Computed values

With r2SCAN+rVV10, we obtain for a short-circuited Pd(111)/HfO2(001)/Pd(111) capacitor with a polar Pca2_1 film (8 cation planes thick, fcc Pd strained to fit the film, abrupt single-domain model, polarization counted from cubic fluorite, at the interface that the polarization points away from) (remark: not checked against measurements; the electrode is strained by up to 5.3%; an electrode reconstructed) a number of contacts from film O to electrode Pd, normalized by interface area of 15.3 per nm², a smallest interatomic separation between film-side O and electrode-side Pd of 2.13 angstrom, an average length of interfacial contacts between O atoms of the film and Pd atoms of the electrode of 2.16 angstrom, a number of contacts from film Hf to electrode Pd, normalized by interface area of 19.1 per nm², a smallest interatomic separation between film-side Hf and electrode-side Pd of 2.95 angstrom and an average length of interfacial contacts between Hf atoms of the film and Pd atoms of the electrode of 3.31 angstrom. Calculations on a metal-ferroelectric-metal stack of (001)-oriented P4mm PbTiO3 and Pd(001) electrodes at zero bias (17 cation planes thick, ending in PbO, fcc Pd strained to fit the film, abrupt single-domain model, at the interface that the polarization points away from) with r2SCAN+rVV10 (remark: not checked against measurements) yield a number of contacts from film O to electrode Pd, normalized by interface area of 6.6 per nm², a smallest interatomic separation between film-side O and electrode-side Pd of 1.99 angstrom, an average length of interfacial contacts between O atoms of the film and Pd atoms of the electrode of 1.99 angstrom, a number of contacts from film Pb to electrode Pd, normalized by interface area of 6.6 per nm², a smallest interatomic separation between film-side Pb and electrode-side Pd of 2.69 angstrom and an average length of interfacial contacts between Pb atoms of the film and Pd atoms of the electrode of 2.69 angstrom.